Calculated properties

| Compound | System | Method | Remark | Binding energy (positive if bound) relative to interstitial F 7.0 Å into the Ge (Fermi level at the CBM of Ge) [eV] |
|---|---|---|---|---|
| F added to a regular Ge-Ge bond near the nitridated GeO₂/Ge(001) interface | in the germanium, 1.1 Å away from interface 2 | DFT (r2SCAN) | one site in one model; the passivant doesn't stay bonded at the defect; not checked against measurements | 0.50 |